First-principles data

Compound; Space group; Theory; Remark; net magnetization [μB/atom]
VW2C3; R-3m; r2SCAN; -; 0.0
Lu₂BiO₃F₃; Imm2, No. 44; HSE06; -; 0.0
scheelite-type lead tungsten oxide; -; r2SCAN; -; 0.0
K3V5O14; P31m; r²SCAN+rVV10; -; 0.0
SiAsH; R3c, No. 161; r²SCAN+rVV10; -; 0.0
Ni3Pt5Zn2; Cmmm; r2SCAN; -; 0.3
Tl3OBr; Pm-3m; r²SCAN+rVV10; -; 0.0
MgVSi₂O₆; C2/c, No. 15; r²SCAN+U; -; 0.0
Sr4SeS3; Pm-3m; HSE06; -; 0.0
GaRuO₄; P2₁/c, No. 14; HSE06; -; 0.0
Sr₂Pd₃O₈; C2/m, No. 12; PBE; -; 0.0
TiV₂Si₆; C222, No. 21; r2SCAN; -; 0.0
TbThN₂F; P3m1, No. 156; r2SCAN; 4f moments left out; 0.0
LaFe₂O₆; P3̄1m, No. 162; r2SCAN; -; 0.1
Mn₃Ni₄Be₂Tl; I4/mmm, No. 139; r²SCAN+rVV10; -; 0.0
BaLa₂S₄; Cc, No. 9; r2SCAN; -; 0.0
YNi₄Al₈; I4/mmm, No. 139; PBE; -; 0.0
MnPO₄ (manganese(III) orthophosphate); Cmcm, No. 63; r2SCAN; -; 0.7
Na₅Fe₂Au₃O₁₀; C2/m, No. 12; r²SCAN+U; the magnetic order is undecided; 0.0
Mn₂GeP; P6̄m2, No. 187; r2SCAN; -; 0.0
Li2LaGaS4; I-42m; r2SCAN; -; 0.0
Sc₃MgCo₂; P4/mmm, No. 123; r2SCAN; -; 0.2
V₂Ru; I4/mmm, No. 139; r2SCAN; -; 0.0
AcRhSi; P4/nmm, No. 129; r²SCAN+rVV10; -; 0.0